DFT results

Fe2Co3Mn [P4mm]
functional: GGA-PBEsol
remark: doubtful
net magnetic moment: 0.86 μB/atom

tetragonal HfTiWSn [P4mm]
functional: SOGGA
formation energy: -0.27 eV/atom